Simulation summary

Within DFT-PBEsol, a (10-10) slab of Ru3CuAl2 intermetallic [P-3m1, No. 164] (slab thickness = 3.6 Å) is found to have a computed E_gap of 0.00 eV.

A (100) slab of cesium calcium bromide (CsCaBr3) [Cmcm, No. 63] (slab thickness = 6.4 Å) was studied in hybrid DFT (HSE06), where its computed E_gap equals 4.17 eV.

The (010) surface of Ba2Cu3O5 [Immm] (7.9 Å film) was studied in hybrid DFT (HSE06), where its computed E_gap equals 0.00 eV.

A (10-10) slab of LaAg2Sn intermetallic [P6_3/mmc, No. 194] (slab thickness = 12.4 Å) was studied in hybrid DFT (HSE06), where its computed E_gap equals 0.00 eV.

Within DFT (r2SCAN), a (11-20) slab of CsO3Cl [R3m, No. 160] (slab thickness = 9.5 Å) is found to have a computed E_gap of 5.89 eV.

Within hybrid DFT (HSE06), LaPd2Hg2 [Fmmm] is found to have a computed E_gap of 0.00 eV.

Cd3Mg2Se2Te3 [F222, No. 22] was studied in r2SCAN+D3(BJ), where its computed E_gap equals 1.61 eV.

Within hybrid DFT (HSE06), a (11-20) slab of ScCsGeBr6 [P312, No. 149] (slab thickness = 10.5 Å) is found to have a computed E_gap of 3.89 eV.

TiGa2 [I41/amd] was studied in PBEsol+DMFT, where its computed E_gap equals 0.00 eV.

Within hybrid DFT (HSE06), the (100) surface of TiPt3 [I4/mmm] (5.8 Å film) is found to have a computed E_gap of 0.00 eV.

The (0001) surface of Pt3AuSb8 [R-3] (11.3 Å film) was studied in hybrid DFT (HSE06), where its computed E_gap equals 0.00 eV.

An atomically thin sheet of platinum tantalum selenide (PtTa2Se6) [C2/m, No. 12] (2-layer) was studied in HSE06+D3(BJ), where its computed E_gap equals 0.00 eV.

Within hybrid DFT (HSE06), the (110) surface of PdCu4Zn5 [P4/mmm] (8.3 Å film) is found to have a computed E_gap of 0.00 eV.

The (11-20) surface of Cd3Zn2SSe4 [R3m] (8.3 Å film) was studied in hybrid DFT (HSE06), where its computed E_gap equals 2.47 eV.

Within DFT-PBEsol, a (100) slab of LaIrAuGa2 intermetallic [P4/nmm, No. 129] (slab thickness = 6.4 Å) is found to have a computed E_gap of 0.00 eV.

A (110) slab of V4MoIr5 intermetallic [P4/mmm, No. 123] (slab thickness = 3.9 Å) was studied in DFT (r2SCAN), where its computed E_gap equals 0.00 eV.